{"compound": "Mg₁₁ScB₄N₁₂", "space_group": "Cm", "system": "pair in the close arrangement", "method": "HSE06", "remark": "doubtful: it includes the strain energy of another functional's geometry", "E(pair) − E(isolated defects) [eV]": -0.365}
{"compound": "YNiZn₄", "space_group": "P6̄m2", "system": "point defect Ga_Zn (8-fold site), Ga doping level: 12.5%", "method": "r²SCAN", "DOS within ~0.4 eV of EF [states/eV per atom]": 0.463}
{"compound": "Ag₂Cu₃Al₂", "space_group": "R3m", "system": "neutral point defect V_Al (next to 6 Al and 6 Cu), 28-atom simulation cell", "method": "r²SCAN", "DOS within ~0.4 eV of EF [states/eV per atom]": 0.295}
{"compound": "Hf6CN", "space_group": "P-31c", "system": "Pb substituting for Hf, 1 in 24", "method": "r2SCAN+SOC", "remark": "doubtful: it includes the strain energy of another functional's geometry", "substitution energy E_sub [eV]": 2.03}
{"compound": "MnFe₂Ge", "system": "thin (110)-oriented layer, ~8 Å thick, outermost Fe replaced by Co", "method": "HSE06", "calculated Eg [eV]": 0.00}
{"compound": "Al₅As₃Sb₂(010)", "space_group": "Cm", "system": "slab thickness = 8.3 Å", "method": "PBEsol", "surface energy γ [J/m2]": 0.68}
{"compound": "Ca₄AuAgN₂(010)", "space_group": "Amm2", "system": "slab thickness = 7.0 Å", "method": "HSE06", "EA [eV]": 2.98}
{"compound": "Sc2FePt", "space_group": "Fm-3m", "method": "PBEsol+DMFT", "largest paramagnetic-state d-shell local moment at long times [μB]": 0.342, "maximum equal-time d-shell moment [μB]": 1.701}